Calculated properties

## BeZnSeTe [No. 25], ε_biax = +3.6% in the (100) plane
DFT-LDA results
energy relative to the unstrained cell: 12.31 meV/atom
mean in-plane stress, positive in tension: 2.339 GPa